| crystal | space group | method | optimally tuned short-range exact-exchange fraction [%] | spread of the Wannier function used for tuning [Å²] |
|---|---|---|---|---|
| chalcopyrite silver selenogallate | I-42d, No. 122 | an optimally tuned hybrid (PBE-based) | 30.8 | 2.47 |